First-principles data

When La4V5Si4O22 [P-1] is calculated with HSE06, the calculated least direct gap is 1.33 eV.